Simulation summary

With DFT-r2SCAN, we obtain for the recoil ejection of SiF3 from the surface of fluorine-modified silicon (100) (starting surface: clean, p(2×2) asymmetric dimers, amount added: 16.9 atoms/nm²) (SiF3 with 1 Si-Si bond to the surface given a translational kick straight out along the normal, its Si starting 0.67 Å under the highest atom, in a 1.18 nm² cell at 0 K) (remark: Bader's method divides the host's own bonds unreliably) a Bader charge of the kicked Si (before the kick) of 2.33 e and a mean Bader charge of the Si bonded to it (before the kick) of 0.25 e.